compound, case, theory, remark, result
Au at the bcc Mo Σ17 (530)[001] symmetric tilt grain boundary, "Mo substitutional site, 2.6 Å off the boundary plane, 1 solute/0.87 nm²", r²SCAN, this method missed its lab check, E_seg relative to a substitutional site in bulk Mo (negative if bound) -0.27 eV
zinc at the coincidence-lattice interface between Mo(110) and the Si-terminated (111) face of cubic 3C-SiC, "Mo-site substitutional solute 3.1 Å off the interface plane, 1 solute per 0.84 nm², 6:5 surface-cell ratio, 19.5° in-plane rotation, SiC under 2.3% and 0.2% strain", r²SCAN, "not checked against measurements; an idealized interface, with no sites tried inside the SiC", E_seg relative to a substitutional site in bulk Mo (negative if bound) -0.03 eV
Cl at the coincidence interface of Mo(110) with two sheets of graphene, "solute coverage of one atom per 1.12 nm², surface unit cells matched 16:22, relative rotation 6.2°, -0.1% and -2.6% strain on graphene", r2SCAN+rVV10, "not checked against measurements; an idealized interface, with no sites tried inside the graphene; a lower, rearranged form isn't counted", segregation energy at the preferred site with respect to the substitutional position in bulk Mo (negative = exothermic) -3.56 eV